DFT results

Formula & System & Functional & Remark & Isotropic ²⁷Al HFCC [MHz] & ²⁷Al anisotropic hyperfine constant b (A∥ = a + 2b) [MHz] \\
\hline
corundum (aluminum oxide) & pair made of a substitutional silicon impurity at the aluminum site and an aluminum vacancy, charge +1, spin 3/2, about C3 symmetry, nucleus: Al with 6 O at 1.80 to 2.07 Å, 1.94 Å from the atom with the most spin, mean of 3 alike & PBEsol on HSE06 geometries & the ground state is unsure; the isotropic part lacks core polarization & -5.26 & 0.34 \\
aluminum nitride & substitutional silicon impurity at the aluminum site, charge 0, spin 1/2, about Cs symmetry, nucleus: Al with 4 N at 1.87 to 1.90 Å, 3.13 Å from the atom with the most spin, mean of 2 alike & HSE06 & this charge is never the stable one; the isotropic part lacks core polarization & 26.2 & 1.54 \\